We ran LDA on r2SCAN+rVV10 geometries on La on the Zr sublattice at the 180° domain boundary on (100) in polar orthorhombic ZrO$_{2}$ (Pca2_1, No. 29) (with the tetragonal pattern reversed and the polar layers in register, charge -1, defect at (0, 0, 0) of the non-polar parent's cell, one defect per 51 Å² of wall, wall moving with oxygen crossing the cation plane) (remark: not checked against measurements) and found that its domain-wall motion barrier without the defect, for the same wall area is 0.103 eV.